Simulation summary

Task: estimate the r2SCAN result for rhombohedral Fe17Gd2 in R-3m, No. 166 (remark: metallic, and in good metals electrons carry most of the heat).
Answer: K/μ 1.85, longitudinal speed of sound 5.40 km s⁻¹, shear sound velocity 3.03 km s⁻¹, Debye-averaged speed of sound 3.37 km s⁻¹, Debye temperature 418 K and κ_min 1.1 W/m·K